First-principles data

Within WC, NaHg2SI [P4/mmm] is found to have a V/N of 29.4 Å³ per atom.